First-principles data

* a-SiO2 with a surface OH coverage of 4.1 per nm², reaction [CHO2]* + Ru(EtCp)2 → EtCp* + [CHO2]Ru(EtCp) (Ru(EtCp)2 = bis(ethylcyclopentadienyl)ruthenium) at a full inhibitor layer of HCOOH (bound by HCOOH + OH* → CHO2* + H2O; 4.1 per nm²), supercell area 1.45 nm², p_gas = 10 Pa: transition-state theory on r²SCAN+rVV10 (remark: not checked against measurements; from a constrained structure, not a true saddle; one patch of a glass that a learned potential made; the slab has a lower form; with estimated vibrations) log10 of the net rate per site in s⁻¹ at 150 °C, for this reaction in the absence of competing ones -35.8, log10 of the net rate per site in s⁻¹ at 250 °C, for this reaction in the absence of competing ones -29.6, log10 of the net rate per site in s⁻¹ at 350 °C, for this reaction in the absence of competing ones -25.3